Computed values

Calculations on the (110) surface of PtCu2Al (F-43m) (6.3 Å film) with hybrid DFT (HSE06) yield a WF of 4.8 eV.

Calculations on a two-dimensional (2D) nanosheet of C₂F₆O₆S₂Zn (R3̄) (1 layer) with r²SCAN+rVV10 yield a CBM depth below vacuum of 1.5 eV.